DFT results

At the r²SCAN level, VNbO4(110) in C2/m, no. 12 (3.7 Å thick) shows a valence band maximum below the vacuum level of 5.23 eV.
At the r2SCAN+rVV10 level, an Ag_Mg center in Mg6SnO8 in Fm-3m, no. 225 (sublattice concentration 1/24) shows a net spin magnetization integrated over the cell of 1 μ_B and a largest on-site spin moment of 0.473 μ_B.